First-principles data

Task: estimate the harmonic transition-state theory on RPBE//rev-vdW-DF2 result for O2_ads → 2 O_ads on Rh(211) (preadsorbed acac, 1.7 nm⁻²) (1.78 nm² cell, acac: acetylacetonate) (remark: an adsorbed state may be short-lived).
Answer: log10 of the forward rate constant in s⁻¹ (200 °C) 11.4, log10 of the forward rate constant in s⁻¹ (300 °C) 11.7 and log10 of the forward rate constant in s⁻¹ (400 °C) 11.9